| formula | symmetry | case | theory | remark | result |
|---|---|---|---|---|---|
| H/Si(110) surface, H-covered everywhere but the reaction site | - | reaction Si2H5* → SiH* + SiH4(g) (elimination from an adsorbed fragment; the group's SiH3 leaves with one of its own H atoms) at two bonded surface atoms (Ge-Si2H5 and Ge-H), 1.25 nm² simulation cell | ωB97M-V//r2SCAN+rVV10 | not checked against measurements | reaction energy ΔEr to the isolated products 2.13 eV |
| Ar–Pd pair (neutral atoms, isolated) | - | energies in the center-of-mass system, collision at zero impact parameter, lowest state found | scalar-relativistic Hartree-Fock | not checked against measurements | minimum internuclear distance at a collision energy of 1 eV 2.199 Å; minimum internuclear distance at a collision energy of 3 eV 1.898 Å; minimum internuclear distance at a collision energy of 10 eV 1.600 Å; minimum internuclear distance at a collision energy of 30 eV 1.330 Å; minimum internuclear distance at a collision energy of 100 eV 1.036 Å; minimum internuclear distance at a collision energy of 300 eV 0.806 Å |
| tetragonal tungsten disilicide | I4/mmm | Pt diffusing by the vacancy mechanism, occupying the Si lattice site, associated with a missing Si atom | PBEsol on r2SCAN geometries | not checked against measurements; activation energies built on it missed their lab check | migration barrier within the (001) plane 0.59 eV; upper bound on the migration barrier for three-dimensional diffusion 2.60 eV; E_saddle,max (solute hops) − E_min (solute–vacancy pair) 0.33 eV |
| TiN(111), with a full layer of O in the places of the next N, and H on one O in three | - | reaction O-H* + MoOF4 → O-MoF4(OH)*, 0.93 nm² cell | optB88-vdW//r2SCAN+rVV10 | not checked against measurements | ΔE, separated reactants → adsorbed products -1.18 eV |